DFT results

formula; space group; system; functional; remark; result
terbium magnesium germanide Tb2MgGe2; P4/mbm, No. 127; -; GGA-PBEsol; -; "crystallographic density D_x 7.41 g cm⁻³; formation energy with respect to competing phases -33 meV per atom; Fermi-level density of states 0.33 per eV per atom"
nickel aluminum oxide Ni2AlO4; Fd-3m, No. 227; -; r²SCAN; -; sulfidation energy with H2S -2.27 eV per H₂S
calcium zirconium oxide Ca2ZrO4; Pbca, No. 61; -; r²SCAN; -; magnetization M 0.00 μB/atom
Lu2OsIn; P4/mmm; -; r2SCAN+rVV10; -; magnetization M 0.00 μB/atom
Cu2HgSiTe2S2; C2, No. 5; interstitial H (H_i); the study of a defect (r2SCAN, against HSE06's band edges); -; ΔH_f of the defect at E_F = E_VBM + E_g/2 in its most favorable growth limit 1.58 eV
GaMo4Te4Se4; F-43m; (100) surface; RPBE; -; E_ads(H) from RPBE 0.38 eV
wurtzite-stannite Cu2ZnGeS4; Pmn21; -; HSE; -; minimum site-exchange energy of two unlike atoms 0.22 eV
GaTi8Nb8Sb7O48; P1, No. 1; -; r2SCANh; -; volume per atom 12.2 Å³ per atom
MgZn3Se4; I-42m; atoms: as cut; G0W0 from r2SCAN; -; one-shot GW band gap 3.20 eV
cesium strontium hydride Cs3Sr2H7; I4/mmm, No. 139; -; r²SCAN; -; volume per atom 24.9 Å³ per atom
MgGeTeO6(0001) slab; P312, No. 149; -; r²SCAN; may be polar; surface energy per unit area 2.26 J/m²
Hf2InC MAX phase; -; -; r²SCAN; -; "elongation of the equilibrium crystal shape 1.02; Wulff shape flatness 1; relative area of the most exposed facet family in the Wulff construction 44 %; average surface energy γ_avg of the Wulff particle 1.97 J/m²; 5 nm particle formation energy -0.541 eV/atom; sphericity Ψ of the equilibrium particle shape 0.93"